[HSE06] NaLiReI6 [#149] (remark: not the ground state): largest local spin magnetic moment μ_spin = 2.296 μB
[SevenNet-l3i5 (machine-learned potential)] K2Au4AsPSe8 [#16] (remark: doubtful: it relaxed to a cell whose proportions differ from the given one's by over 8%): maximum phonon frequency at Γ (simulation cell) = 352.7 cm⁻¹
[r²SCAN] Zr2TiO4 [#69]: R(589 nm) = 61.25 %, index of refraction at 589 nm = 2.427, index of refraction at 193 nm = 2.115, 193 nm extinction coefficient = 0.405
[rev-vdW-DF2] YAl(0 0 1) [#63], 8.8-Å-thick slab: electronic DOS in a window of about ±0.2 eV centered on the Fermi energy = 0.793 states/eV per atom
[HSE06] IrPt2(10-10) [#164], 12.0-Å-thick slab: electronic DOS in a window of about ±0.2 eV centered on the Fermi energy = 0.925 states/eV per atom
[PBE0-1/3] Ba6Au3Sb2As [#71]: isotropic shear modulus μ (Hill approximation) = 21.03 GPa, Hill-averaged Young's modulus = 52.44 GPa, maximum phonon frequency at Γ (simulation cell) = 113.8 cm⁻¹, ΔH_mix relative to Ba2AuSb (Fm-3m) and Ba2AuAs (Fm-3m) = 0.567 meV/atom, Poisson's ratio from the Hill-averaged bulk and shear moduli = 0.247, polycrystalline longitudinal elastic wave velocity vl = 2.982 km s⁻¹
[r²SCAN] Y2O2Se [I4/mmm]: mean atomic volume = 17.6 Å³ per atom
[SCAN+rVV10] Sr2SiO4 [#11]: conduction-band effective mass = 0.46 m0
[r²SCAN+SOC] BaAg4Sb2 [P42/mnm], (100) surface, 12.7 Å film: γ_surf = 0.55 J/m²
[HSE06] Pd4Cu3Al2(10-11) [#164], 9.9-Å-thick slab: electron work function = 4.29 eV
[HSE06] Y2NbIr3 [#194], Hf on the Nb site (Hf(Nb)), substitution level 1/6: substitutional energy = -0.55 eV
[GGA-PBEsol] MgHgS2, film with its surfaces parallel to the (010) planes, thickness: approx. 9 Å, indexing: ordered cell, substitution: Cd for outermost Hg: mean nearest-neighbour distance = 2.434 Å, vertical distance between the top and bottom atoms = 7.922 Å, distance from a substituted site to the nearest host atom in the film = 2.369 Å
[HSE06] K2P2O5F2 [#15]: computed widest gap in the density of states around EF = 6.947 eV, computed HOMO-LUMO energy gap ΔEHL = 6.947 eV
[r²SCAN+D3(BJ)] Ca3IrSn3 [#2], neutral interstitial N atom (N(i)), periodic cell with 28 atoms: electronic DOS in a window of about ±0.4 eV centered on the Fermi energy = 0.413 states/eV per atom
[HSE06] CsPbTlBr6(11-20) [#149], 11.3-Å-thick slab: computed band gap = 2.55 eV
[BEEF-vdW] HfMoGe [Pnma], (001) surface, 12.4 Å film: electronic DOS in a window of about ±0.2 eV centered on the Fermi energy = 0.540 states/eV per atom